Calculated properties

DFT-r2SCAN predicts that an O atom (bonded to 1 In, 1 Ga and 2 Zn; 2.92 Å from the defect) at interstitial H (charge -1; as H on metal; nearest metals Zn at 1.6 Å, Zn at 2.0 Å, Zn at 2.6 Å, Ga at 3.1 Å and Ga at 3.2 Å) in low-density a-InGaZnO4 model with ρ = 5.53 g·cm⁻³ (remark: such values missed their lab check; a learned potential made the glass; usually not the lowest form at this charge) has a quadrupole coupling C_Q of ¹⁷O of 3.82 MHz and a field-gradient asymmetry η of 0.75.